| formula | symmetry | system | method | remark | result |
|---|---|---|---|---|---|
| Zn4S3Se | P3m1, #156 | - | r2SCAN+D4 | - | lowest zone-center optical phonon frequency (negative if imaginary) 30.82 cm-1; orientationally averaged electronic relative permittivity εr,∞ 5.644; direction-averaged n(0) 2.376 |
| Cs2KYCl6 | Fm-3m | - | PBEsol | - | lowest zone-center optical phonon frequency (negative if imaginary) -45.70 cm-1; orientationally averaged electronic relative permittivity εr,∞ 2.665; direction-averaged n(0) 1.632; optical birefringence (extraordinary minus ordinary) 0.000 |
| MgSiN2 | R-3m | - | PBEsol | - | lowest zone-center optical phonon frequency (negative if imaginary) 281.1 cm-1; orientationally averaged electronic relative permittivity εr,∞ 5.201; direction-averaged n(0) 2.280 |
| sulvanite NbCu3S4 | P-43m, #215 | uniaxial [001] strain of +2% | PBEsol | - | lowest zone-center optical phonon frequency (negative if imaginary) 89.53 cm-1 |
| HgCdS2 | P-4m2, #115 | sheared by +2.25% between the [110] and [001] axes | PBEsol | - | lowest zone-center optical phonon frequency (negative if imaginary) 34.23 cm-1 |
| InCuLiS3 | Imm2, #44 | - | PET-MAD-S 1.6 (machine-learned potential) | - | lowest zone-center optical phonon frequency (negative if imaginary) -189.1 cm-1 |
| GeBi2Te4 | R-3m | at 4 GPa | rVV10 | - | lowest zone-center optical phonon frequency (negative if imaginary) 36.97 cm-1 |
| NbTaLi2O6 | P4/m, #83 | - | MACE-MPA-0 (machine-learned potential) | - | lowest zone-center optical phonon frequency (negative if imaginary) -229.2 cm-1 |
| HfWSi2 | Pmc21, #26 | - | MACE-MPA-0 (machine-learned potential) | doubtful: it relaxed to a cell whose proportions differ from the given one's by over 8% | lowest zone-center optical phonon frequency (negative if imaginary) 47.61 cm-1 |
| Pb2AlNbO6 | P4/mmm | - | SevenNet-0 (machine-learned potential) | - | lowest zone-center optical phonon frequency (negative if imaginary) -117.1 cm-1 |
| Cu3InO2 | R-3m, #166 | at a pressure of 10 GPa | PET-OMAD-S (machine-learned potential) | - | lowest zone-center optical phonon frequency (negative if imaginary) 75.55 cm-1 |
| In3P2Sb | I-4m2, #119 | at a pressure of 1.5 GPa | PBEsol | - | lowest zone-center optical phonon frequency (negative if imaginary) 35.61 cm-1 |
| TaTeSe | - | sheet | MACE-MPA-0 (machine-learned potential) | - | lowest zone-center optical phonon frequency (negative if imaginary) 108.2 cm-1 |
| ZnSiN2 | R3m | - | PET-MAD-S 1.6 (machine-learned potential) | - | lowest zone-center optical phonon frequency (negative if imaginary) 181.4 cm-1 |
| MoSeTe | P-6m2, #187 | (0001) in-plane biaxial strain of -2.25%, no out-of-plane cell relaxation | PBE+D3(BJ) | - | lowest zone-center optical phonon frequency (negative if imaginary) 34.68 cm-1 |
| MoTi2ZrN4 | R3m, #160 | - | PET-MAD-S 1.6 (machine-learned potential) | - | lowest zone-center optical phonon frequency (negative if imaginary) 79.93 cm-1 |
| WSSe | P-6m2, #187 | -3% equibiaxial strain in (0001) | PBE+D3(BJ) | - | lowest zone-center optical phonon frequency (negative if imaginary) 30.00 cm-1; orientationally averaged electronic relative permittivity εr,∞ 12.70; direction-averaged n(0) 3.563 |
| wurtzite InN | - | +1.5% equibiaxial strain in (0001) | MACE-MPA-0 (machine-learned potential) | - | lowest zone-center optical phonon frequency (negative if imaginary) 92.92 cm-1 |
| AlH3 | Pnnm | - | PBEsol | - | lowest zone-center optical phonon frequency (negative if imaginary) 112.0 cm-1; orientationally averaged electronic relative permittivity εr,∞ 4.248 |
| Ga2SeS | - | nanosheet | WC | - | lowest zone-center optical phonon frequency (negative if imaginary) 102.5 cm-1 |
| 1T-PtS2 | P-3m1 | -3.6% biaxial strain in the (0001) plane | LDA | doubtful: it relaxed to a cell whose proportions differ from the given one's by over 8% | lowest zone-center optical phonon frequency (negative if imaginary) 309.7 cm-1 |
| GeSi5 | Pmma, #51 | - | SevenNet-0 (machine-learned potential) | - | lowest zone-center optical phonon frequency (negative if imaginary) 82.70 cm-1 |
| Al4AsPSb2 | Pm, #6 | at a pressure of 4.5 GPa | PBE | - | lowest zone-center optical phonon frequency (negative if imaginary) 51.40 cm-1 |
| Sb2STe2 | - | nanosheet, both in-plane lattice constants changed by +2.25% | PBEsol | - | lowest zone-center optical phonon frequency (negative if imaginary) 44.68 cm-1 |
| In2V3N | P4132, #213 | - | PET-OMat-S (machine-learned potential) | - | lowest zone-center optical phonon frequency (negative if imaginary) -79.49 cm-1 |
| spinel CdCr2S4 | Fd-3m | - | PET-OMat-S (machine-learned potential) | - | lowest zone-center optical phonon frequency (negative if imaginary) 81.74 cm-1 |
| Mg6SeSTe4 | P3, #143 | - | SevenNet-l3i5 (machine-learned potential) | - | lowest zone-center optical phonon frequency (negative if imaginary) 48.70 cm-1 |
| In2CS | P3m1, #156 | +1% equibiaxial strain in (0001) | PBEsol | - | lowest zone-center optical phonon frequency (negative if imaginary) 64.90 cm-1 |
| Al5P3Sb2 | R3m, #160 | - | PET-MAD-S 1.6+D3(BJ) (machine-learned potential) | - | lowest zone-center optical phonon frequency (negative if imaginary) 43.00 cm-1 |
| w-BN | - | -1.2% equibiaxial strain in (0001) | PBE+D4 | - | lowest zone-center optical phonon frequency (negative if imaginary) 475.1 cm-1 |
| Si5Ge3 | P-43m, #215 | - | PBEsol | - | lowest zone-center optical phonon frequency (negative if imaginary) 90.97 cm-1 |
| MgCd2SeTe2 | Cm | - | MACE-MPA-0+D3(BJ) (machine-learned potential) | - | lowest zone-center optical phonon frequency (negative if imaginary) 32.27 cm-1 |